First-principles data

Task: estimate the RPBE//r²SCAN+rVV10 result for an inhibitor layer of acetone (bound by acetone → C3H5O* + ½ H2) on Cu (111), bare (1.48 nm² supercell) (remark: r2SCAN+rVV10 missed its lab check on layers' densities and losses).
Answer: ΔE per molecule added, θ = 0 → 0.7 nm⁻² 1.27 eV, ΔE per molecule added, θ = 0.7 → 1.3 nm⁻² 1.24 eV, ΔE per molecule added, θ = 1.3 → 2 nm⁻² 1.26 eV, ΔE per molecule added, θ = 2 → 2.7 nm⁻² 1.15 eV, ΔE per molecule added, θ = 2.7 → 3.4 nm⁻² 1.30 eV and ΔE per molecule added, θ = 3.4 → 4 nm⁻² 1.39 eV